Simulation summary

cubic BN, Si$_\text{B}$–V$_\text{N}$ center, charge +1, spin 1/2, about Cs symmetry, nucleus: B with 3 N at 1.52 to 1.55 Å, with the most spin, mean of 2 alike by PBEsol on HSE06 geometries => isotropic ¹¹B hyperfine coupling constant 105 MHz, dipolar hyperfine coupling T of ¹¹B (A∥ = a$_{iso}$ + 2T) 19.0 MHz, ¹¹B nuclear quadrupole coupling eQV_zz/h 0.73 MHz, site spin magnetisation (Voronoi-cell integration) 0.261 electrons
wurtzite GaN (No. 186), B$_\text{Ga}$–F$_\text{i}$ center, charge 0, spin 1/2, about Cs symmetry, nucleus: B with 1 F at 1.38 Å and 3 N at 1.62 to 1.63 Å, part of the defect, 3.38 Å from the atom with the most spin by HSE06 (remark: in a test radical the isotropic part was over 25% off the all-electron value) => isotropic ¹¹B hyperfine coupling constant 8.43 MHz, dipolar hyperfine coupling T of ¹¹B (A∥ = a$_{iso}$ + 2T) 2.56 MHz